DFT results

crystal; space group; expt.; method; shear modulus of a randomly oriented polycrystal [GPa]; tensile modulus (isotropic) [GPa]; ν_iso; elastic stiffness constant C11 [GPa]; elastic stiffness constant C12 [GPa]; elastic stiffness constant C13 [GPa]
LaB6; Pm-3m; Young's modulus = 479 GPa (298 K), Poisson's ratio = 0.2, C11 = 453 GPa, C12 = 18.2 GPa (single crystal, 300 K, sound velocity); r²SCANh; 139; 332; 0.197; 497; 25.5; 25.5